| Compound | Symmetry | Case | Theory | Remark | Result |
|---|---|---|---|---|---|
| YZn₄Ga₂ | Cmmm, no. 65 | under 5 GPa | r2SCAN+SOC | - | density of states within about 0.2 eV of the Fermi energy 0.263 states/eV per atom |
| FeCo₂Ni₂ | R3m, no. 160 | biaxially strained by +1.5% in the (0001) plane, cell otherwise fixed | HSEsol | doubtful: the cells may be in different spin or electronic states, so their differences needn't come from the stated change | density of states within about 0.2 eV of the Fermi energy 0.320 states/eV per atom; DOS spin polarization near EF -34.69 %; largest on-site spin moment 3.126 μ_B |
| Fe2Pt7 | P-31m | +1% uniaxial strain along [0001] | WC | - | density of states within about 0.2 eV of the Fermi energy 0.899 states/eV per atom; DOS spin polarization near EF -23.05 %; largest on-site spin moment 3.189 μ_B |
| NbVBr₆ | Fm3̄m, no. 225 | under 2 GPa | TM | - | density of states within about 0.2 eV of the Fermi energy 0.568 states/eV per atom; DOS spin polarization near EF -70.31 %; largest on-site spin moment 2.412 μ_B |
| ScZrBi | I4/mmm, no. 139 | biaxially strained by -4.5% in the (110) plane, cell otherwise fixed | LDA | - | density of states within about 0.2 eV of the Fermi energy 0.956 states/eV per atom |
| Ba₂Pd₆GaAs | R3̄m, no. 166 | ε_[0001] = -0.5%, uniaxial | r2SCAN+rVV10 | doubtful: the average over energy may be far from the value at the Fermi level itself, and can even change the other way | density of states within about 0.2 eV of the Fermi energy 0.289 states/eV per atom |
| Zr₅Ta | P6̄2m, no. 189 | same cell size and shape as Ti₅Ta | r²SCAN | - | density of states within about 0.2 eV of the Fermi energy 1.049 states/eV per atom |
| Mn₄GaC₂As | P6̄m2, no. 187 | under 3 GPa | LDA | - | density of states within about 0.2 eV of the Fermi energy 0.663 states/eV per atom; DOS spin polarization near EF -21.54 %; largest on-site spin moment 1.644 μ_B |
| Rh2Pd3 | R-3m | at 6 GPa | LDA | - | density of states within about 0.2 eV of the Fermi energy 1.689 states/eV per atom |
| VC (vanadium carbide) | P6₃/mmc, no. 194 | NiAs-type before relaxation | WC | - | density of states within about 0.2 eV of the Fermi energy 0.782 states/eV per atom; avg. Fermi velocity vF 2.678 10⁵ m/s |
| ScPTe | P4/nmm, no. 129 | same cell size and shape as ScAsTe | LDA | - | density of states within about 0.2 eV of the Fermi energy 0.389 states/eV per atom |
| CdIr2Ga2 | P4/mbm | - | WC | - | density of states within about 0.2 eV of the Fermi energy 0.266 states/eV per atom |